{"formula": "Cu7Ni", "sg": "Fm-3m, No. 225", "xc": "r²SCAN", "formation energy [eV per atom]": 0.01}
{"formula": "CuMgO8S2", "sg": "P2_1/c, No. 14", "xc": "r²SCAN+U", "formation energy [eV per atom]": -1.79}
{"formula": "orthorhombic molybdenum(VI) fluoride", "xc": "r²SCAN+rVV10", "formation energy [eV per atom]": -2.71}
{"formula": "In3S2Te2", "sg": "C2/m, No. 12", "xc": "r²SCAN", "formation energy [eV per atom]": -0.51}
{"formula": "AuCd2K", "sg": "R3m, No. 160", "xc": "vdW-DF3-opt2", "formation energy [eV per atom]": -0.18}
{"formula": "Li4Ta3TeO12", "sg": "P1", "xc": "r²SCAN", "formation energy [eV per atom]": -2.53}
{"formula": "dicadmium stannate (Cd2SnO4)", "sg": "Pbam, No. 55", "xc": "r²SCANh", "formation energy [eV per atom]": -1.54}
{"formula": "GaLa2N3", "sg": "C2/c, No. 15", "xc": "r²SCAN", "formation energy [eV per atom]": -1.26}
{"formula": "Ca5(BO3)3F", "sg": "Cm", "xc": "r²SCANh", "formation energy [eV per atom]": -3.25}
{"formula": "Ag3K3P2", "sg": "R-3m, No. 166", "xc": "r²SCAN+rVV10", "formation energy [eV per atom]": -0.39}
{"formula": "Ge3Mg2O8", "sg": "P6_3mc, No. 186", "xc": "r²SCAN", "formation energy [eV per atom]": -2.17}
{"formula": "GeNb2O6", "sg": "C2/c", "xc": "r²SCAN+rVV10", "formation energy [eV per atom]": -2.57}